DFT results

| Formula | Space group | Case | Theory | Result |
|---|---|---|---|---|
| wurtzite-stannite copper cadmium germanium sulfide | - | uniaxial strain ε = +1.6% along [001] | HLE17 | hole effective mass m_h* harmonically averaged over directions 0.725 m0 |
| trigonal Ti2W2Cu3 | P3m1, #156 | - | EAM (force field) | C44 35.29 GPa; Poisson's ratio (Hill) 0.331; longitudinal acoustic velocity (polycrystalline average) 4.830 km s⁻¹; shear sound speed (polycrystalline) 2.428 km s⁻¹; θ_D^el 330.3 K |